[HSE06] Eu(SCN)₂ (europium(II) thiocyanate) (No. 15): optical dielectric constant = 3.64, refraction index = 1.91, optical anisotropy Δn = 0.351, electronic zero-frequency reflectivity R(0) = 0.098, electronic polarizability volume = 14.4 Å³ per formula unit
[r2SCAN] columbite-type magnesium metavanadate: optical dielectric constant = 5.60, ε_ion = 16.7, refraction index = 2.37, optical anisotropy Δn = 0.246, electronic zero-frequency reflectivity R(0) = 0.165, electronic polarizability volume = 13.1 Å³ per formula unit
[r2SCAN+U and HSE06] MnMgLa₂O₆ (No. 148): optical dielectric constant = 4.82, ε_ion = 20.8, refraction index = 2.20, optical anisotropy Δn = 0.036, electronic zero-frequency reflectivity R(0) = 0.140, electronic polarizability volume = 15.6 Å³ per formula unit
[r2SCAN and r2SCAN+rVV10] Ba₃PN (No. 194) (remark: has imaginary modes): optical dielectric constant = 8.70, refraction index = 2.95, optical anisotropy Δn = 0.122, electronic zero-frequency reflectivity R(0) = 0.244, electronic polarizability volume = 24.8 Å³ per formula unit, highest infrared-active longitudinal optical mode frequency = 422 cm-1
[r2SCAN and r2SCAN+rVV10] Sr₃GeSe₄ (No. 31): optical dielectric constant = 5.82, ε_ion = 30.6, refraction index = 2.41, optical anisotropy Δn = 0.100, electronic zero-frequency reflectivity R(0) = 0.171, electronic polarizability volume = 34.6 Å³ per formula unit
[r2SCAN+U and HSE06] Ba4FeTaO8 (Cmmm): optical dielectric constant = 4.19, ε_ion = 23.1, refraction index = 2.05, optical anisotropy Δn = 0.016, electronic zero-frequency reflectivity R(0) = 0.118, electronic polarizability volume = 27.3 Å³ per formula unit
[r2SCAN and r2SCAN+rVV10] α-PbO (P4/nmm): optical dielectric constant = 6.03, ε_ion = 9.74, refraction index = 2.46, optical anisotropy Δn = 0.112, electronic zero-frequency reflectivity R(0) = 0.178, electronic polarizability volume = 5.93 Å³ per formula unit [experimental value: refractive index 2.665 (litharge), size of the birefringence 0.13 (litharge, at 671 nm, ordinary minus extraordinary index, Li light)]
[HSE06] majindeite (Mo₃Mg₂O₈): optical dielectric constant = 5.19, refraction index = 2.28, optical anisotropy Δn = 0.589, electronic zero-frequency reflectivity R(0) = 0.152, electronic polarizability volume = 19.8 Å³ per formula unit
[HSE06] VMg₂O₄ (No. 141): optical dielectric constant = 3.64, refraction index = 1.91, optical anisotropy Δn = 0.018, electronic zero-frequency reflectivity R(0) = 0.097, electronic polarizability volume = 8.06 Å³ per formula unit
[r2SCAN and r2SCAN+rVV10] RbTbS2 (R-3m): optical dielectric constant = 4.52, ε_ion = 6.66, refraction index = 2.13, optical anisotropy Δn = 0.224, electronic zero-frequency reflectivity R(0) = 0.130, electronic polarizability volume = 14.0 Å³ per formula unit
[HSE06] Cu2Mn(AsO4)2 (P-1): optical dielectric constant = 3.62, refraction index = 1.90, optical anisotropy Δn = 0.077, electronic zero-frequency reflectivity R(0) = 0.097, electronic polarizability volume = 17.4 Å³ per formula unit
[HSE06] SrBa₄O₅ (No. 87): optical dielectric constant = 3.63, refraction index = 1.91, optical anisotropy Δn = 0.003, electronic zero-frequency reflectivity R(0) = 0.097, electronic polarizability volume = 22.8 Å³ per formula unit